Simulation summary

(101) surface of α-cristobalite SiO2 with a single-silanol density of 4.9 nm⁻², etch step (*O)2GeF2 + HF(g) + H2O(g) → (*O)GeF3 + *OH + H2O(g) (HF breaking the Ge-O back bond, with H2O as the proton's relay; once the site has reacted with 1 HF; Ge in place of the reacting Si atom), 1.63 nm² slab model; HSE06-D3(BJ)//r2SCAN+rVV10 with a CCSD(T) cluster correction (remark: not checked against measurements); co-adsorption energy of the two reactant molecules (negative if bound): -1.30 eV; energy of the separated products relative to the separated reactants: -0.19 eV; reaction energy before product desorption (relative to isolated reactants): -0.74 eV; energy required to desorb the volatile reaction product: 0.55 eV